Simulation summary

amorphous indium-zinc oxide (1:2 In:Zn), O atom (bonded to 4 In; 3.50 Å from the defect) at interstitial H (charge -1; as a hydroxyl; nearest metals Zn at 2.4 Å, In at 2.4 Å, In at 2.8 Å, Zn at 3.0 Å and In at 3.0 Å) / HSE06 on r²SCAN geometries (remark: such values missed their lab check; a learned potential made the glass; it may ionize in a larger cell; metals trap two of the electrons, and in HSE06 such forms are almost never as stable as charge +1) / ¹⁷O quadrupolar coupling constant C_Q -2.43 MHz
a free-standing (010) film of 6 cation layers cut from monoclinic (P21/c) HfO2, with 1 × (3 O replaced by 2 N) on each face per 26 Å² cell / PBEsol on r²SCAN+rVV10 geometries (remark: not checked against measurements) / specific surface energy (mean of both faces, relative to the crystal and free NH3 and H2O at 0 K) 4.87 J/m² / ΔE vs. bulk m-phase (P21/c) and free NH3 and H2O at 0 K 1334.2 meV per cation / reaction energy per 3 O replaced by 2 N in the bare film, consuming NH3 and releasing H2O (negative if favorable) 5.574 eV / absolute electrostatic potential energy difference between the vacuum regions on either side of the slab 0.00 eV
the transition state of the gas-phase reaction C6H5NH2 + cyclo[OSiH2OSiH2] → C6H5NHSiH2OSiH2OH, singlet path; second reactant: a molecular model of a siloxane ring of two Si; surface modeled: silica / ωB97X-D3(BJ) / length of the breaking H–N bond 1.06 Å / Mayer bond order of the breaking H–N bond 0.82 / length of the breaking Si–O bond 2.31 Å / Mayer bond order of the breaking Si–O bond 0.32 / r(H–O) for the bond being formed 1.66 Å / Mayer bond order of the developing hydrogen–oxygen bond 0.16
AlN(10-10) (clean surface), Cl atom (bonded to Si, and to Al of the surface) of intact adsorbed SiMe3Cl, at a coverage of 1.08/nm² / HSE06 ΔSCF on r²SCAN+rVV10 geometries (remark: not checked against measurements; at best metastable, as a reacted form is lower) / Cl 2p3/2 binding energy shift relative to Cl bonded to Si in gas-phase trimethylchlorosilane 0.38 eV
alpha-aluminum oxide (space group R-3c), N incorporated on the O sublattice, q = +5, N displaced from the lattice site on relaxation, similar to a vacancy–interstitial complex / PBEsol / on-site force constant of N along the softest direction 7.0 eV/Å² / intermediate principal on-site spring constant k_mid of nitrogen 48.4 eV/Å² / largest eigenvalue of the on-site force-constant matrix of N 51.4 eV/Å²
Pt2Si (diplatinum silicide) (space group I4/mmm), (213) surface, outer planes as cut: Pt/Si/Pt/Pt at depths of 0.0/0.3/0.7/1.3 Å, axes: 4.0 × 4.0 × 6.0 Å / optB88-vdW//rev-vdW-DF2 (remark: not checked against measurements) / specific surface energy 1.52 J/m²
I2 intrinsic stacking fault on (0001) in a random hcp Ru0.833Ta0.167 alloy, no segregation / PBEsol on r²SCAN geometries (remark: the same calculation in r2SCAN missed its lab check) / fault energy 357 mJ/m²
gas-phase negative ion formation via e⁻ + MoH2Cl2 → MoH2Cl + Cl⁻ / ωB97M-V//ωB97X-D3(BJ) (remark: not checked against measurements) / 0 K thermochemical threshold energy 0.36 eV
H_i in a-In-Zn-O (In:Zn = 1:5), q = -1, hydroxyl site: O coordinated by Zn (2.01 Å), Zn (2.03 Å), Zn (2.10 Å), next O 2.88 Å away from H / r2SCAN (remark: a learned potential made the glass; this method's wavenumbers just missed their lab check) / harmonic vibrational frequency of the O-H stretch 3418 cm⁻¹ / r(O–H) 0.977 Å / Bader charge of H 0.51 e
an O vacancy near the interface of SiO2 on the polar faces of 4H-SiC, 5.3 Å into the amorphous SiO2 from interface 2, the C face, (000-1), of 4H-SiC against SiO2, at a site bonded to 2 Si / r2SCAN (remark: one site in one model; a metastable level in HSE06; the same calculation in HSE06 missed its lab check) / +2/+1 trap level above the valence band edge of 4H-SiC 0.59 eV
SiGe (F-43m) with a substitutional indium concentration of 1.5×10²¹ cm⁻³ (6.25% of the silicon sublattice), ordered alloy, periodically repeated neutral dopants, lattice constants fixed at the undoped r2SCAN values, no SOC / LAK on r²SCAN geometries (remark: not checked against measurements) / dopant-induced energy shift of the lowest-lying state split from the valence-band edge -0.897 eV / spectral weight of the lowest sublevel of the split valence band edge 13 % / dopant-induced energy shift of the second-lowest-lying state split from the valence-band edge 0.302 eV / spectral weight (SW) of the second lowest of the levels split from the top of the valence band 84 %
the gas-phase dissociative ionization e⁻ + PtMe(cod) → Pt(cod) + CH3⁺ + 2 e⁻, cod: 1,5-cyclooctadiene / B2GP-PLYP-D3(BJ)//ωB97X-D3(BJ) (remark: not checked against measurements) / 0 K thermochemical threshold energy 12.40 eV